First-principles data

At the PET-OMat-S (machine-learned potential) level, TiCrCSi (space group R3m) shows a formation energy of -0.41 eV per atom.
At the GGA-PBE level, DyMnB4 (dysprosium manganese boride) (space group Pbam, #55) shows a formation energy of -0.66 eV per atom.